Calculations on SrErIr₄ (F4̄3m) with HISS (remark: doubtful: the cells may be in different spin or electronic states, so their differences needn't come from the stated change) yield a density of electronic states g(E) within roughly 0.2 eV on either side of the Fermi level of 0.537 states/eV per atom.

Calculations on inverse perovskite Ce₃InN with DFT-r2SCAN yield a density of electronic states g(E) within roughly 0.2 eV on either side of the Fermi level of 1.058 states/eV per atom, a DOS spin polarization near EF of 56.68 % and a maximum atom-resolved spin moment of 0.854 μB.